Calculated properties

crystal & symmetry & case & theory & remark & E_f [eV per atom] \\
\hline
MgGeN2 (magnesium germanium nitride) & P3m1 & - & GGA-PBEsol & doubtful: two programs disagree under PBEsol & -0.50 \\
ZrTiC2 & P4/mmm & - & GGA-PBEsol & - & -0.83 \\
CuLi2Cl3 & P-3m1 & - & PET-OMat-S (machine-learned potential) & - & -1.42 \\
Al2GaAsSb2 & Imm2 & - & LDA & - & -0.24 \\
AlIn5SbAs5 & Pm & - & r²SCAN & - & -0.38 \\
CuNiCo & P3m1 & - & GGA-PBE & - & 0.06 \\
CsInMo2O8 & P-3m1 & - & r²SCAN & - & -2.19 \\
Cs5NaSe3 & P-62m & - & GGA-PBE & - & -0.96 \\
Sr2ZrSnO6 & P4/mmm & - & LDA & doubtful: it includes the strain energy of another functional's geometry & -3.16 \\
Zr2Hf3N5 & R-3m & - & r²SCAN & - & -2.00 \\
Co6NbTa & P-6m2 & - & PET-OMat-S (machine-learned potential) & - & -0.21 \\
VAlO3 & R3c & spins ferromagnetic & r²SCAN & doubtful: it includes the strain energy of another functional's geometry & -2.97 \\